First-principles data

optB88-vdW gives a substitutional C impurity at the P site (site 1 of 2) in Pb2Ti2P3F3 (P2/m) (1 out of 9) a density of states within about 0.4 eV of the Fermi level of 0.416 states/eV per atom. LDA predicts that Janus PtSSe has a density of states within about 0.4 eV of the Fermi level of 0.209 states/eV per atom. LDA predicts that neutral O at an interstitial site in perovskite Ti3AlC (cell size N_atoms = 40) has a density of states within about 0.4 eV of the Fermi level of 0.652 states/eV per atom. r²SCAN gives a neutral P-on-N antisite defect (site 1 of 5) in Ga3Al3N5P (P3m1) (cell size N_atoms = 36) a density of states within about 0.4 eV of the Fermi level of 0.036 states/eV per atom. r²SCAN predicts that NaCl-type gallium arsenide (remark: doubtful) has a density of states within about 0.4 eV of the Fermi level of 0.464 states/eV per atom. LAK gives δ-tungsten mononitride (with +0.8% equibiaxial strain applied parallel to (0001)) a density of states within about 0.4 eV of the Fermi level of 0.496 states/eV per atom. PBE gives a substitutional Cl impurity at the Se site (next to 1 Hf and 2 Ta) in a sheet of HfTaSe4 (x_Cl = 6.25%) a density of states within about 0.4 eV of the Fermi level of 0.323 states/eV per atom. PBEsol gives WMoC2 (Pmm2) a density of states within about 0.4 eV of the Fermi level of 0.190 states/eV per atom. PBEsol gives Fe3InC (Pm-3m) a density of states within about 0.4 eV of the Fermi level of 1.018 states/eV per atom, a spin polarisation near the Fermi level of -39.01 % and a largest spin moment on one atom of 1.151 μB. PBEsol gives W3Ru3AlSi2 (P-62m) a density of states within about 0.4 eV of the Fermi level of 0.824 states/eV per atom. PBEsol predicts that ordered In1.5Ga0.5NAs (Fmm2) has a density of states within about 0.4 eV of the Fermi level of 0.161 states/eV per atom and an energy of mixing from Ga2NAs and In2NAs in the P-4m2 structure of -2.568 meV/atom. PBEsol gives substitutional Ag (16-fold site) in cobalt (Fd-3m) (1 out of 24) a density of states within about 0.4 eV of the Fermi level of 1.229 states/eV per atom, a spin polarisation near the Fermi level of -66.13 %, a net spin moment of the cell of 39.01 μB and a largest spin moment on one atom of 1.774 μB. PBEsol gives a substitutional Mo impurity at the Fe site in LiFeP (P4/nmm) (1 out of 8) a density of states within about 0.4 eV of the Fermi level of 0.581 states/eV per atom, a spin polarisation near the Fermi level of -13.03 %, a net spin moment of the cell of 1.988 μB and a largest spin moment on one atom of 0.436 μB. PBEsol gives a neutral vanadium-on-Mo antisite defect in VMoB4 (Pmmm) (cell size N_atoms = 24) a density of states within about 0.4 eV of the Fermi level of 0.443 states/eV per atom. TPSS predicts that TiTa3Al2C2 (P3m1) has a density of states within about 0.4 eV of the Fermi level of 0.327 states/eV per atom. LDA gives a neutral Cd-site vacancy (site 2 of 2) in NiPtCd2Al8 (P2/m) (cell size N_atoms = 24) a density of states within about 0.4 eV of the Fermi level of 0.370 states/eV per atom. r²SCAN gives a neutral O-site vacancy (next to 1 Ta and 1 Ti) in Sr2TiTaO6 (P4/mmm) (cell size N_atoms = 30) a density of states within about 0.4 eV of the Fermi level of 0.261 states/eV per atom. PBEsol predicts that a neutral Mg-on-Sc antisite in MgSc2Ga2 (P4/mbm) (30-atom cell) has a density of states within about 0.4 eV of the Fermi level of 0.670 states/eV per atom. rev-vdW-DF2 predicts that a substitutional Sb impurity at the Te site (next to 2 Hf and 1 Ta) in HfTaTe4 (P2/m) (1 out of 16) has a density of states within about 0.4 eV of the Fermi level of 0.485 states/eV per atom. LDA gives pyrite palladium diselenide a density of states within about 0.4 eV of the Fermi level of 0.548 states/eV per atom. RPBE predicts that a substitutional O impurity at the C site (next to 2 Hf and 4 Zr) in ordered Hf0.5Zr0.5C (P4/mmm) (x_O = 25%) has a density of states within about 0.4 eV of the Fermi level of 0.226 states/eV per atom. PBE+D3(BJ) predicts that a neutral Zr-site vacancy in ZrSnS2Te2 (P3m1) (cell size N_atoms = 24) (remark: doubtful: the cell, or its vacuum, may be too small for this result) has a density of states within about 0.4 eV of the Fermi level of 0.364 states/eV per atom. PBE gives a substitutional Mg impurity at the Si site (site 1 of 5) in CSi9 (I-4m2) (1 out of 45) (remark: doubtful: the average over energy may be far from the value at the Fermi level itself, and can even change the other way) a density of states within about 0.4 eV of the Fermi level of 0.087 states/eV per atom. PBE predicts that a substitutional Y impurity at the Hf site in Cu3Au-type HfIr3 (1 out of 8) has a density of states within about 0.4 eV of the Fermi level of 0.755 states/eV per atom.